Computed values

[optB88-vdW] ZrMo2SiC4 (P3m1) (remark: doubtful: it includes the strain energy of another functional's geometry): formation energy = 0.02 eV/atom